Calculated properties

Calculations on an In atom (bonded to 6 O; 3.86 Å from the defect) at an O vacancy (charge 0; the missing O was bonded to 3 In; nearest metals In at 1.5 Å, In at 1.9 Å, In at 2.6 Å, In at 3.0 Å and In at 3.5 Å) in a-InGaZnO (In:Ga:Zn = 10:1:1) with r²SCAN (remark: such values missed their lab check, which had only other elements; a learned potential made the glass) yield a nuclear quadrupole interaction constant C_Q(¹¹⁵In) of -147 MHz and a η_Q of 0.76. Calculations on an In atom (bonded to 6 O; 3.69 Å from the defect) at an O vacancy holding one H (charge -1; as H on metal; the missing O was bonded to 1 In, 1 Ga and 2 Zn; nearest metals In at 1.8 Å, Zn at 2.0 Å, Zn at 2.3 Å, Ga at 2.7 Å and Ga at 3.5 Å) in amorphous In-Ga-Zn oxide (In:Ga:Zn = 2:1:1) with HSE06 on r²SCAN geometries (remark: such values missed their lab check, which had only other elements; a learned potential made the glass; it may ionize in a larger cell; metals trap two of the electrons, and in HSE06 such forms are almost never as stable as charge +1) yield a nuclear quadrupole interaction constant C_Q(¹¹⁵In) of -350 MHz.